Calculated properties

Q: What does harmonic transition-state theory on RPBE//rev-vdW-DF2 give for N₂O(ads) → NO(ads) + N(ads) on Me-amd-precovered (3.1 nm⁻²) Ru(0001) (1.59 nm² cell, Me-amd: N,N'-dimethylacetamidinate)?
A: The log10 of the reaction probability per collision from the gas (300 °C, if the layer doesn't block it) is -7.5.